calcium orthogermanate (Ca<sub>2</sub>GeO<sub>4</sub>) [Fddd] / DFT-r2SCAN / static relative permittivity 8.7
NiHfTeO<sub>6</sub> [P-31c] / r2SCAN+U and HSE06 / static relative permittivity 12.8
LaB3O6 [P21/c] / DFT-r2SCAN / static relative permittivity 14.0
Ag<sub>2</sub>CdGeS<sub>4</sub> [Pmn2<sub>1</sub>] / DFT-r2SCAN / static relative permittivity 9.3
rock salt gallium(III) nitride [Fm-3m] / DFT-r2SCAN / static relative permittivity 52.5 [expt.: GaN (wurtzite, P63mc): static permittivity 10]
ordered Cs<sub>0.5</sub>Li<sub>0.5</sub>Cl [C2/c] / r2SCAN and r2SCAN+rVV10 / static relative permittivity 5.6
Sr<sub>2</sub>MoO<sub>5</sub> [C2/m] / DFT-r2SCAN / static relative permittivity 10.0
SrFe<sub>2</sub>OS<sub>2</sub> [Pmmn] / r2SCAN and HSE06 / static relative permittivity 12.5
orthorhombic calcium hafnate [Pnma] / DFT-r2SCAN / static relative permittivity 29.5
Ca<sub>5</sub>VN<sub>5</sub> [Pbcm] / DFT-r2SCAN / static relative permittivity 17.7
Ba<sub>5</sub>Dy<sub>8</sub>Zn<sub>4</sub>O<sub>21</sub> [I4/m] / DFT-r2SCAN / static relative permittivity 18.6
NaMnP [P4/nmm] / r2SCAN and HSE06 / static relative permittivity 11.5